First-principles data

crystal, space group, case, method, remark, result
hexagonal La₂O₃, P3̄m1, "vanadium dopant on a La site, charge 0, spin 1, about C3v symmetry, nucleus: V with 4 O at 1.91 to 1.97 Å, part of the defect and with the most spin", r²SCAN on HSE06 geometries, not checked against measurements, vanadium-51 quadrupolar coupling C_Q 0.83 MHz
α-Ge, -, "substitutional vanadium, at the measured lattice, charge -1, spin 1, about Td symmetry, nucleus: V with 4 Ge at 2.46 to 2.47 Å, part of the defect and with the most spin", r²SCAN on HSE06 geometries, not checked against measurements, vanadium-51 quadrupolar coupling C_Q 0.00 MHz
4H-SiC, P63mc, "Si on C's site next to vanadium (V, which isn't a vacancy) on Si's site, 4H polytype, charge +2, spin 1/2, on the hexagonal site of C and the hexagonal site of Si, about Cs symmetry, nucleus: V with 4 C at 2.14 to 2.39 Å and 6 Si at 2.17 to 2.64 Å, part of the defect and with the most spin", HSE, not checked against measurements, vanadium-51 quadrupolar coupling C_Q -5.42 MHz; quadrupolar asymmetry parameter η_Q 0.14